DFT results

rev-vdW-DF2 run on TaRe3S5Te3 (space group Pm) finished: D(E) averaged from about 0.4 eV below to about 0.4 eV above E_F = 0.284 states/eV per atom
DFT-LDA run on Zn4SiGe3As8 (space group No. 5) finished: D(E) averaged from about 0.4 eV below to about 0.4 eV above E_F = 0.122 states/eV per atom
OFR2 run on AlIn5N4Sb2 (space group No. 156) finished: D(E) averaged from about 0.4 eV below to about 0.4 eV above E_F = 0.252 states/eV per atom
r2SCAN meta-GGA run on triiron boride (Fe3B) (space group No. 121), (001) in-plane biaxial strain of -1.5% finished: D(E) averaged from about 0.4 eV below to about 0.4 eV above E_F = 0.537 states/eV per atom, spin polarization near the Fermi level = -27.00 %, highest spin moment of any atom = 2.373 μB
r2SCAN meta-GGA run on Si3GeSn2 (space group P3m1), -1% biaxial strain in the (0001) plane finished: D(E) averaged from about 0.4 eV below to about 0.4 eV above E_F = 0.153 states/eV per atom, elastic strain energy = 2.464 meV/atom, average in-plane stress (σ_xx + σ_yy)/2 (tensile > 0) = -1.566 GPa
r²SCAN+rVV10 run on PtIrCoTi (space group No. 93) finished: D(E) averaged from about 0.4 eV below to about 0.4 eV above E_F = 0.660 states/eV per atom, spin polarization near the Fermi level = -32.72 %, highest spin moment of any atom = 1.917 μB
BLYP run on Al8SiCN4S2 (space group No. 38) finished: D(E) averaged from about 0.4 eV below to about 0.4 eV above E_F = 0.115 states/eV per atom
revTPSS run on Pt2Zr2Te3Se5 (space group No. 6), ε_[010] = +1.6%, uniaxial finished: D(E) averaged from about 0.4 eV below to about 0.4 eV above E_F = 0.234 states/eV per atom
DFT (PBEsol) run on CoTi2 (space group No. 227) finished: D(E) averaged from about 0.4 eV below to about 0.4 eV above E_F = 1.268 states/eV per atom
DFT (PBEsol) run on barium chromate(V) (Ba3Cr2O8) (space group No. 166) finished: D(E) averaged from about 0.4 eV below to about 0.4 eV above E_F = 0.398 states/eV per atom, spin polarization near the Fermi level = 97.96 %, highest spin moment of any atom = 0.699 μB
HSE06 hybrid DFT run on NbMoC2 (space group P-62m) (remark: doubtful: the average over energy may be far from the value at the Fermi level itself, and can even change the other way) finished: D(E) averaged from about 0.4 eV below to about 0.4 eV above E_F = 0.475 states/eV per atom
DFT (PBEsol) run on Al2Zn5 (space group No. 15) finished: D(E) averaged from about 0.4 eV below to about 0.4 eV above E_F = 0.296 states/eV per atom
HSE06 hybrid DFT run on Ni8PtFeMn2 (space group No. 8), ε_biax = +1.6% in the (100) plane, all other strains zero finished: D(E) averaged from about 0.4 eV below to about 0.4 eV above E_F = 0.212 states/eV per atom, spin polarization near the Fermi level = -0.89 %, highest spin moment of any atom = 3.960 μB
mBEEF run on SnZn6Sc6Si2 (space group No. 12) finished: D(E) averaged from about 0.4 eV below to about 0.4 eV above E_F = 0.651 states/eV per atom
HSE06 hybrid DFT run on Co11Hf9 (space group No. 87) finished: D(E) averaged from about 0.4 eV below to about 0.4 eV above E_F = 0.405 states/eV per atom
HSE06 hybrid DFT run on La8Sb3As2S3 (space group No. 12), ε_[001] = -1%, uniaxial finished: D(E) averaged from about 0.4 eV below to about 0.4 eV above E_F = 0.299 states/eV per atom, elastic strain energy = 0.819 meV/atom, uniaxial tensile stress (negative in compression) = -0.864 GPa
AM05 run on RuSr3S6 (space group No. 167) (remark: doubtful: the average over energy may be far from the value at the Fermi level itself, and can even change the other way) finished: D(E) averaged from about 0.4 eV below to about 0.4 eV above E_F = 0.743 states/eV per atom
DFT (PBEsol) run on MnLa2O4 (space group No. 69) (remark: doubtful: it relaxed to a cell whose proportions differ from the given one's by over 8%) finished: D(E) averaged from about 0.4 eV below to about 0.4 eV above E_F = 0.293 states/eV per atom, spin polarization near the Fermi level = -55.55 %, highest spin moment of any atom = 3.182 μB
HSE06 hybrid DFT run on SnCuAgTe3 (space group No. 11), under uniaxial strain of +1.6% in the [100] direction, other dimensions fixed finished: D(E) averaged from about 0.4 eV below to about 0.4 eV above E_F = 0.370 states/eV per atom
DFT (PBEsol) run on BAlPSb (space group Pmm2) finished: D(E) averaged from about 0.4 eV below to about 0.4 eV above E_F = 0.262 states/eV per atom, relative energy E_rel (reference: P-4m2 ordering) = 0.742 meV/atom
DFT (PBEsol) run on Ti2Ta2Ru2Co3Ni3 (space group P1) finished: D(E) averaged from about 0.4 eV below to about 0.4 eV above E_F = 1.126 states/eV per atom
DFT (PBEsol) run on Sc4GeSe3 (space group No. 13), (001) in-plane biaxial strain of -2% finished: D(E) averaged from about 0.4 eV below to about 0.4 eV above E_F = 0.397 states/eV per atom, elastic strain energy = 7.035 meV/atom, average in-plane stress (σ_xx + σ_yy)/2 (tensile > 0) = -2.782 GPa
OFR2 run on Ti2Hf3Se9Te (space group No. 156), under uniaxial strain of -4.5% in the [11-20] direction, other dimensions fixed (remark: doubtful: the average over energy may be far from the value at the Fermi level itself, and can even change the other way) finished: D(E) averaged from about 0.4 eV below to about 0.4 eV above E_F = 0.235 states/eV per atom
BEEF-vdW run on FeIr2Al4 (space group P4/mmm) finished: D(E) averaged from about 0.4 eV below to about 0.4 eV above E_F = 0.362 states/eV per atom, relative energy E_rel (reference: I4/mmm ordering) = -19.46 meV/atom
HSE06 hybrid DFT run on La8Cu2Ag (space group C2/m), -2.4% biaxial strain in the (010) plane finished: D(E) averaged from about 0.4 eV below to about 0.4 eV above E_F = 0.782 states/eV per atom
BEEF-vdW run on V2Ti3Hf2N7 (space group R3m) finished: D(E) averaged from about 0.4 eV below to about 0.4 eV above E_F = 0.532 states/eV per atom
DFT (PBEsol) run on LaCoGe (space group P4/nmm), spins ferromagnetic finished: D(E) averaged from about 0.4 eV below to about 0.4 eV above E_F = 0.773 states/eV per atom, spin polarization near the Fermi level = 12.74 %, highest spin moment of any atom = 0.447 μB
MS-PBEl run on PdPt2Fe3 (space group No. 123), UUD spin structure finished: D(E) averaged from about 0.4 eV below to about 0.4 eV above E_F = 0.868 states/eV per atom, spin polarization near the Fermi level = -20.34 %, highest spin moment of any atom = 3.084 μB, relative energy ΔE (FM start = 0) = 143.8 meV per Fe atom
r2SCAN meta-GGA run on Ru3NbTa (space group No. 65) finished: D(E) averaged from about 0.4 eV below to about 0.4 eV above E_F = 0.634 states/eV per atom, relative energy E_rel (reference: Cmcm ordering) = 0.402 meV/atom
optB88-vdW run on C12H12Br2Cl2AuN2 (space group No. 2) finished: D(E) averaged from about 0.4 eV below to about 0.4 eV above E_F = 0.091 states/eV per atom
r2SCAN meta-GGA run on CrSc3N4 (space group No. 13) (remark: not the ground state) finished: D(E) averaged from about 0.4 eV below to about 0.4 eV above E_F = 0.081 states/eV per atom, spin polarization near the Fermi level = 68.84 %, highest spin moment of any atom = 2.789 μB
r²SCAN+SOC run on Zr2TiPt4Si4 (space group Immm) finished: D(E) averaged from about 0.4 eV below to about 0.4 eV above E_F = 0.341 states/eV per atom